Calculated properties

Within scalar-relativistic MP2, the oxygen–rhodium neutral-atom pair in isolation (most stable electronic state found, E = 0 for the dissociated atoms) (remark: not checked against measurements) is found to have a V(r = 0.7 Å) of 210.2 eV, a V(r = 0.8 Å) of 116.0 eV, a V(r = 0.9 Å) of 65.10 eV, a V(r = 1 Å) of 36.10 eV, a V(r = 1.1 Å) of 18.80 eV and a V(r = 1.2 Å) of 8.200 eV.